First-principles data

We ran DFT-r2SCAN on AlBN2 [R3m, rhombohedral] and found that its a is 2.853 angstrom, its c-axis lattice parameter is 13.97 angstrom, its mass per unit volume is 3.330 g cm⁻³, its mean nearest-neighbor separation is 1.643 angstrom, its minimum first-shell coordination distance d_min of Al is 1.801 angstrom and its longest Al bond length in the first coordination shell is 1.872 angstrom.